Simulation summary

4H-SiC, Nb_C defect, 4H phase, k site of the C sublattice, net charge +1, with off-center relaxation of Nb; PBEsol (remark: from a small supercell, whose images affect the defect strongly); distance from Nb to C (the nearest C among the neighbors of Nb and of its starting site): 2.27 Å; stretching force constant between Nb and C (the nearest C among the neighbors of Nb and of its starting site): 8.8 eV/Å²; distance from Nb to Si (the 3 nearest Si among the neighbors of Nb and of its starting site): 2.31 Å; stretching force constant between Nb and Si (the 3 nearest Si among the neighbors of Nb and of its starting site): 15.1 eV/Å²; distance from Nb to Si (the 4th nearest Si among the neighbors of Nb and of its starting site): 2.66 Å; stretching force constant between Nb and Si (the 4th nearest Si among the neighbors of Nb and of its starting site): 4.8 eV/Å²